First-principles data

scalar-relativistic CCSD(T) predicts that the Kr–Hg pair (neutral atoms, isolated) (spin-polarized (unrestricted), lowest state found) (remark: unlike r2SCAN's) has a net number of unpaired spins at a separation of 0.6 Å of 0.00 and a net number of unpaired spins at a separation of 0.7 Å of 0.00.

r2SCAN + T-matrix and Boltzmann transport gives Fe_Hf in baddeleyite-type HfO₂ (charge state -1, 5 unpaired electrons, free-carrier scattering neglected, defect concentration 1 × 10²⁰ cm⁻³, directionally averaged) (remark: this method missed its lab check on dopants that give free carriers; leaves out scattering by the defect's spin or reorientation; the host's anharmonic force constants fit less well than usual) a κL (300 K, defect mass perturbation only) of 12.4 W/(m·K).

HSE06 predicts that Co_Si in 4H-SiC (lowest-energy structure taken separately for each charge) (remark: the spin is unsure; not checked against measurements) has a (-2/-1) level relative to the valence band maximum of 1.89 eV, a pressure coefficient of ε(-1/-2) − EV of 10 meV/GPa and a pressure coefficient of EC − ε(-1/-2) of -8 meV/GPa.

B2GP-PLYP-D3(BJ)//ωB97X-D3(BJ) predicts that gaseous Et2S2 (name: diethyl disulfide) has a vertical IP of 8.61 eV, an adiabatic IP of 7.74 eV and an EA (adiabatic) of 0.20 eV.